Formula & Symmetry & Case & Theory & Specific surface energy [J/m^2] \\
\hline
In₄KNi & P4/nbm & (001) slab, nonmagnetic calculation & r2SCAN & 0.34 \\